Calculated properties

According to RPBE, O6 Pb2 Sn1 Zr1 (space group P4mm) has a hole conductivity effective mass (directional harmonic mean) of 1.264 mₑ.
At the HSEsol level, the (100) surface of AlB2N3 (space group Imm2) (6.8 Å film) shows a theoretical lowest direct bandgap of 3.723 eV.
According to HSE06@PBE, a sheet of MoSSe (space group P-3m1) (4 layers) has an ionisation energy of 4.63 eV.
At the rVV10 level, a neutral Cd_i center in defect chalcopyrite CdIn2Se4 (pure-element reservoirs, 35-atom supercell) (remark: doubtful: it includes the strain energy of another functional's geometry) shows a formation enthalpy of 1.15 eV.
According to PBE+U, ordered ZnTe0.75Se0.25 (space group P-43m) has a volume per atom of 28.2 Å³ per atom.
At the DFT-PBE level, the (110) surface plane of Al1 Cu1 In1 (space group F-43m) (6.5 Å slab) shows a work function of 4.27 eV.
According to DFT-PBEsol, Pd1 Pt1 S2 Se2 (space group P2_1/c) has an enthalpy of formation of -0.29 eV/atom.
At the HSE06@PBE level, Lu1 O6 Y3 (space group Cm) shows a theoretical energy gap of 5.99 eV.